[r²SCAN+rVV10] a free-standing (11-20) film of 3 cation layers cut from wurtzite (P63mc) GaN, bare (remark: not checked against measurements; the k-mesh can miss a band edge): electron affinity (from the bulk band edge, mean of both faces) = 3.57 eV
[r²SCAN+rVV10] a free-standing (001) film of 6 cation layers cut from tetragonal (P42/nmc) Hf0.5Zr0.5O2, indexed on a 3.6 × 3.6 × 5.2 Å cell, Hf and Zr in alternate planes, with 2 × (O replaced by NH) on each face per 26 Å² cell (remark: not checked against measurements; it may have no barrier to the lower form; sensitive to the arrangement of H; only metastable; the k-mesh can miss a band edge): electron affinity (from the bulk band edge, mean of both faces) = 1.59 eV